First-principles data

Within r2SCAN, tetragonal Y4ScN4 (I4/m) is found to have a density of 5.32 g/cm³, an energy above competing phases of 63 meV/atom, a cohesive energy of 6.13 eV/atom and a states at Fermi level of 0.20 per eV per atom.

triclinic CuNi7S16 (P-1) was studied in HSE06, where its calculated band gap equals 0.71 eV.

Within r2SCAN, Mg4Te3S (Pmm2) is found to have a density of 3.47 g/cm³, an energy above competing phases of 39 meV/atom and a cohesive energy of 3.25 eV/atom.

Within r2SCAN, monoclinic Ra2Mg(PO4)2 (P21/c) is found to have a net magnetic moment of 0.00 μB/atom.

Within TASK, chalcopyrite CdGeP2 is found to have a calculated excess of the least direct gap over the band gap in TASK of 0.00 eV.

Within r2SCAN, the (010) surface of CrTaO4 (Cmmm) is found to have an adsorption energy of whole H2 in r2SCAN of -0.27 eV.

the tetragonal NbP (114) surface (I41md) was studied in r2SCAN, where its surface energy equals 2.46 J/m2.

Eu2PBr2 (P-3m1) was studied in r2SCAN+rVV10, where its volume equals 30.3 Å³/atom.

tetragonal Li2HgSiO4 (I-42m) was studied in r2SCAN+rVV10, where its volume equals 10.9 Å³/atom.

Within GW (G0W0@HSE06), Sb4Te3Se3 (Cm) (start: HSE06) is found to have a calculated band gap of 0.37 eV. As measured, Sb2Se1.5Te1.5 (alloy) has an optical gap of 0.09 eV (optical properties).

orthorhombic Nb2BN (Cmcm) was studied in PBEsol, where its shear modulus equals 190 GPa and its Young's modulus equals 472 GPa.

La6Ir2Ag (P-31m) was studied in r2SCAN, where its formation energy equals -0.46 eV/atom.

Within r2SCAN+rVV10, orthorhombic Sr2PdZn (Amm2) is found to have a volume of 28.8 Å³/atom.

monoclinic NaNdFeWO6 (P21) was studied in r2SCAN+U, where its volume equals 12.1 Å³/atom.

Within HSE06, orthorhombic Rb2Pt(CN)4 (Imma) is found to have a calculated least direct gap of 3.19 eV.

Within r2SCAN+rVV10, the orthorhombic Y3AlSe6 (021) surface (Cmc21) is found to have a surface energy of 0.67 J/m2.